Calculated properties

Calculations on a molybdenum dopant on an iron site in MnFe [#187] (1-in-18 replacement) with HSE12s yield a density of states within about 0.4 eV of the Fermi energy of 0.572 states/eV per atom.

With PBEsol, we obtain for a zirconium dopant on a hafnium site in Hf2WCr3 [#166] (12.5% Zr substitution) a density of states within about 0.4 eV of the Fermi energy of 0.685 states/eV per atom.